Calculated properties

optB88-vdW gives Li3AgBe4P4 (I4mm) (remark: doubtful: it includes the strain energy of another functional's geometry) a ΔE_mix vs. P4/nmm LiBeP and P4/nmm AgBeP of -0.315 meV per atom.